formula; case; functional; remark; result
monoclinic hafnium dioxide; Sc_Hf–V_O center, charge 0, spin 1/2, on the O site with 3 Hf at a mean 2.08 Å, about C1 symmetry, nucleus: O with 3 Hf at 2.10 to 2.26 Å and 1 Sc at 2.23 Å, 4.43 Å from the atom with the most spin; PBEsol on HSE06 geometries; -; "isotropic ¹⁷O hyperfine coupling a -9.22 MHz; axial ¹⁷O hyperfine coupling b (A∥ = a + 2b) -3.35 MHz; quadrupole coupling eQVzz/h of ¹⁷O 0.98 MHz; net spin on the atom (in its Voronoi cell) 0.053 electrons"
sapphire (aluminium oxide); point defect Li_Al, charge -1, spin 1/2, about C1 symmetry, nucleus: O with 3 Al at 1.87 to 2.01 Å, with the most spin; r2SCAN on HSE06 geometries; in a test radical the isotropic part was over 25% off the all-electron value; "isotropic ¹⁷O hyperfine coupling a -88.2 MHz; axial ¹⁷O hyperfine coupling b (A∥ = a + 2b) -106 MHz"
m-zirconium oxide; Nb_Zr–Sr_Zr center, charge 0, spin 1/2, about C1 symmetry, nucleus: O with 2 Zr at 2.04 to 2.10 Å, 1 O at 2.09 Å and 1 Sr at 2.38 Å, with the most spin; DFT-HSE06; this charge is never the stable one; "isotropic ¹⁷O hyperfine coupling a -55.8 MHz; axial ¹⁷O hyperfine coupling b (A∥ = a + 2b) -87.4 MHz; quadrupole coupling eQVzz/h of ¹⁷O -8.70 MHz; field-gradient asymmetry η 0.26; net spin on the atom (in its Voronoi cell) 0.538 electrons; net s spin on the atom (in its PAW sphere) 0.011 electrons"